{"compound": "RbZnIn2P3", "space_group": "P42/mmc", "system": "temperature: 300, mass of: Rb, mass: 39.1", "method": "Boltzmann equation in the hybrid HSE06, with Rb's mass set to 39.1", "relative coherence contribution to the lattice thermal conductivity at 300 K (BTE, HSE06, mass of one element modified) [%]": 22.76, "relative contribution of four-phonon processes to the scattering of heat-carrying modes at 300 K, from the HSE06 Boltzmann transport equation with the atomic mass of one element modified [%]": 26.2, "50% heat accumulation mean free path Λ50 at 300 K from the Boltzmann transport equation (HSE06, mass substitution on one element) [nm]": 2.6, "HSE06 phonon BTE thermal conductivity in the a direction at 300 K with a modified mass for one atomic species [W/(m·K)]": 0.93, "lattice thermal conductivity along the b axis at 300 K from the Boltzmann transport equation in HSE06 with the atomic mass of one element changed [W/(m·K)]": 0.93, "κ_lat,c (300 K, BTE, HSE06, mass substitution on one element) [W/(m·K)]": 1.09}
{"compound": "MgZnSn3O8", "space_group": "P63mc", "system": "temperature: 300, mass of: Zn, mass: 24.3", "method": "Boltzmann equation in the hybrid HSE06, with Zn's mass set to 24.3", "relative coherence contribution to the lattice thermal conductivity at 300 K (BTE, HSE06, mass of one element modified) [%]": 3.08, "relative contribution of four-phonon processes to the scattering of heat-carrying modes at 300 K, from the HSE06 Boltzmann transport equation with the atomic mass of one element modified [%]": 3.0, "50% heat accumulation mean free path Λ50 at 300 K from the Boltzmann transport equation (HSE06, mass substitution on one element) [nm]": 88.7, "HSE06 phonon BTE thermal conductivity in the a direction at 300 K with a modified mass for one atomic species [W/(m·K)]": 15.80, "lattice thermal conductivity along the b axis at 300 K from the Boltzmann transport equation in HSE06 with the atomic mass of one element changed [W/(m·K)]": 15.80, "κ_lat,c (300 K, BTE, HSE06, mass substitution on one element) [W/(m·K)]": 7.97}
{"compound": "wurtzite-derived MgGeN2", "system": "temperature: 300, mass of: Ge, mass: 118.7", "method": "Boltzmann equation in the hybrid HSE06, with Ge's mass set to 118.7", "relative coherence contribution to the lattice thermal conductivity at 300 K (BTE, HSE06, mass of one element modified) [%]": 0.28, "relative contribution of four-phonon processes to the scattering of heat-carrying modes at 300 K, from the HSE06 Boltzmann transport equation with the atomic mass of one element modified [%]": 1.7, "50% heat accumulation mean free path Λ50 at 300 K from the Boltzmann transport equation (HSE06, mass substitution on one element) [nm]": 387.5, "HSE06 phonon BTE thermal conductivity in the a direction at 300 K with a modified mass for one atomic species [W/(m·K)]": 57.07, "lattice thermal conductivity along the b axis at 300 K from the Boltzmann transport equation in HSE06 with the atomic mass of one element changed [W/(m·K)]": 57.56, "κ_lat,c (300 K, BTE, HSE06, mass substitution on one element) [W/(m·K)]": 62.62}
{"compound": "3R-CuGaO2", "system": "temperature: 300, mass of: Ga, mass: 27.0", "method": "Boltzmann equation in the hybrid HSE06, with Ga's mass set to 27", "relative coherence contribution to the lattice thermal conductivity at 300 K (BTE, HSE06, mass of one element modified) [%]": 1.00, "relative contribution of four-phonon processes to the scattering of heat-carrying modes at 300 K, from the HSE06 Boltzmann transport equation with the atomic mass of one element modified [%]": 9.0, "50% heat accumulation mean free path Λ50 at 300 K from the Boltzmann transport equation (HSE06, mass substitution on one element) [nm]": 72.9, "HSE06 phonon BTE thermal conductivity in the a direction at 300 K with a modified mass for one atomic species [W/(m·K)]": 31.69, "lattice thermal conductivity along the b axis at 300 K from the Boltzmann transport equation in HSE06 with the atomic mass of one element changed [W/(m·K)]": 31.69, "κ_lat,c (300 K, BTE, HSE06, mass substitution on one element) [W/(m·K)]": 52.68}
{"compound": "zinc-blende GaP", "system": "temperature: 300, mass of: P, mass: 74.9", "method": "Boltzmann equation in the hybrid HSE06, with P's mass set to 74.9", "relative coherence contribution to the lattice thermal conductivity at 300 K (BTE, HSE06, mass of one element modified) [%]": 0.37, "relative contribution of four-phonon processes to the scattering of heat-carrying modes at 300 K, from the HSE06 Boltzmann transport equation with the atomic mass of one element modified [%]": 9.1, "50% heat accumulation mean free path Λ50 at 300 K from the Boltzmann transport equation (HSE06, mass substitution on one element) [nm]": 148.6, "HSE06 phonon BTE thermal conductivity in the a direction at 300 K with a modified mass for one atomic species [W/(m·K)]": 58.04, "lattice thermal conductivity along the b axis at 300 K from the Boltzmann transport equation in HSE06 with the atomic mass of one element changed [W/(m·K)]": 58.04, "κ_lat,c (300 K, BTE, HSE06, mass substitution on one element) [W/(m·K)]": 58.04}
{"compound": "CoSc(BO3)2", "space_group": "R-3", "system": "temperature: 300, mass of: Co, mass: 27.0", "method": "Boltzmann equation in the hybrid HSE06, with Co's mass set to 27", "relative coherence contribution to the lattice thermal conductivity at 300 K (BTE, HSE06, mass of one element modified) [%]": 1.21, "relative contribution of four-phonon processes to the scattering of heat-carrying modes at 300 K, from the HSE06 Boltzmann transport equation with the atomic mass of one element modified [%]": 2.9, "50% heat accumulation mean free path Λ50 at 300 K from the Boltzmann transport equation (HSE06, mass substitution on one element) [nm]": 52.7, "HSE06 phonon BTE thermal conductivity in the a direction at 300 K with a modified mass for one atomic species [W/(m·K)]": 29.54, "lattice thermal conductivity along the b axis at 300 K from the Boltzmann transport equation in HSE06 with the atomic mass of one element changed [W/(m·K)]": 29.54, "κ_lat,c (300 K, BTE, HSE06, mass substitution on one element) [W/(m·K)]": 22.56}
{"compound": "Be3GeS5", "space_group": "C2221", "system": "temperature: 300, grain: 20, mass of: Ge, mass: 18.0", "method": "Boltzmann equation in the hybrid HSE06, with Ge's mass set to 18", "relative coherence contribution to the lattice thermal conductivity at 300 K (BTE, HSE06, mass of one element modified) [%]": 1.00, "relative contribution of four-phonon processes to the scattering of heat-carrying modes at 300 K, from the HSE06 Boltzmann transport equation with the atomic mass of one element modified [%]": 4.0, "50% heat accumulation mean free path Λ50 at 300 K from the Boltzmann transport equation (HSE06, mass substitution on one element) [nm]": 159.6, "HSE06 phonon BTE thermal conductivity in the a direction at 300 K with a modified mass for one atomic species [W/(m·K)]": 31.13, "lattice thermal conductivity along the b axis at 300 K from the Boltzmann transport equation in HSE06 with the atomic mass of one element changed [W/(m·K)]": 36.63, "κ_lat,c (300 K, BTE, HSE06, mass substitution on one element) [W/(m·K)]": 37.44}
{"compound": "ZnB2O4", "space_group": "I-4", "system": "temperature: 300, mass of: Zn, mass: 9.0", "method": "Boltzmann equation in the hybrid HSE06, with Zn's mass set to 9", "relative coherence contribution to the lattice thermal conductivity at 300 K (BTE, HSE06, mass of one element modified) [%]": 0.30, "relative contribution of four-phonon processes to the scattering of heat-carrying modes at 300 K, from the HSE06 Boltzmann transport equation with the atomic mass of one element modified [%]": 2.9, "50% heat accumulation mean free path Λ50 at 300 K from the Boltzmann transport equation (HSE06, mass substitution on one element) [nm]": 108.1, "HSE06 phonon BTE thermal conductivity in the a direction at 300 K with a modified mass for one atomic species [W/(m·K)]": 63.04, "lattice thermal conductivity along the b axis at 300 K from the Boltzmann transport equation in HSE06 with the atomic mass of one element changed [W/(m·K)]": 63.04, "κ_lat,c (300 K, BTE, HSE06, mass substitution on one element) [W/(m·K)]": 61.61}
{"compound": "calcite-type MgCO3", "system": "temperature: 300, grain: 20, mass of: C, mass: 72.6", "method": "Boltzmann equation in the hybrid HSE06, with C's mass set to 72.6", "relative coherence contribution to the lattice thermal conductivity at 300 K (BTE, HSE06, mass of one element modified) [%]": 2.42, "relative contribution of four-phonon processes to the scattering of heat-carrying modes at 300 K, from the HSE06 Boltzmann transport equation with the atomic mass of one element modified [%]": 6.7, "50% heat accumulation mean free path Λ50 at 300 K from the Boltzmann transport equation (HSE06, mass substitution on one element) [nm]": 21.6, "HSE06 phonon BTE thermal conductivity in the a direction at 300 K with a modified mass for one atomic species [W/(m·K)]": 13.57, "lattice thermal conductivity along the b axis at 300 K from the Boltzmann transport equation in HSE06 with the atomic mass of one element changed [W/(m·K)]": 13.57, "κ_lat,c (300 K, BTE, HSE06, mass substitution on one element) [W/(m·K)]": 10.76}
{"compound": "Ag4HgP12", "space_group": "P21/c", "system": "temperature: 300, mass of: Hg, mass: 112.4", "method": "Boltzmann equation in the hybrid HSE06, with Hg's mass set to 112.4", "relative coherence contribution to the lattice thermal conductivity at 300 K (BTE, HSE06, mass of one element modified) [%]": 19.00, "relative contribution of four-phonon processes to the scattering of heat-carrying modes at 300 K, from the HSE06 Boltzmann transport equation with the atomic mass of one element modified [%]": 20.0, "50% heat accumulation mean free path Λ50 at 300 K from the Boltzmann transport equation (HSE06, mass substitution on one element) [nm]": 30.9, "HSE06 phonon BTE thermal conductivity in the a direction at 300 K with a modified mass for one atomic species [W/(m·K)]": 1.03, "lattice thermal conductivity along the b axis at 300 K from the Boltzmann transport equation in HSE06 with the atomic mass of one element changed [W/(m·K)]": 0.80, "κ_lat,c (300 K, BTE, HSE06, mass substitution on one element) [W/(m·K)]": 1.02}
{"compound": "Au3SbS3", "space_group": "R3c", "system": "temperature: 300, mass of: Au, mass: 108.0", "method": "Boltzmann equation in the hybrid HSE06, with Au's mass set to 108", "relative coherence contribution to the lattice thermal conductivity at 300 K (BTE, HSE06, mass of one element modified) [%]": 6.00, "relative contribution of four-phonon processes to the scattering of heat-carrying modes at 300 K, from the HSE06 Boltzmann transport equation with the atomic mass of one element modified [%]": 21.0, "50% heat accumulation mean free path Λ50 at 300 K from the Boltzmann transport equation (HSE06, mass substitution on one element) [nm]": 15.0, "HSE06 phonon BTE thermal conductivity in the a direction at 300 K with a modified mass for one atomic species [W/(m·K)]": 1.40, "lattice thermal conductivity along the b axis at 300 K from the Boltzmann transport equation in HSE06 with the atomic mass of one element changed [W/(m·K)]": 1.40, "κ_lat,c (300 K, BTE, HSE06, mass substitution on one element) [W/(m·K)]": 1.95}
{"compound": "Ba2AlTaO6", "space_group": "Fm-3m", "system": "temperature: 300, mass of: Ba, mass: 87.6", "method": "Boltzmann equation in the hybrid HSE06, with Ba's mass set to 87.6", "relative coherence contribution to the lattice thermal conductivity at 300 K (BTE, HSE06, mass of one element modified) [%]": 5.52, "relative contribution of four-phonon processes to the scattering of heat-carrying modes at 300 K, from the HSE06 Boltzmann transport equation with the atomic mass of one element modified [%]": 4.3, "50% heat accumulation mean free path Λ50 at 300 K from the Boltzmann transport equation (HSE06, mass substitution on one element) [nm]": 31.7, "HSE06 phonon BTE thermal conductivity in the a direction at 300 K with a modified mass for one atomic species [W/(m·K)]": 7.47, "lattice thermal conductivity along the b axis at 300 K from the Boltzmann transport equation in HSE06 with the atomic mass of one element changed [W/(m·K)]": 7.47, "κ_lat,c (300 K, BTE, HSE06, mass substitution on one element) [W/(m·K)]": 7.47}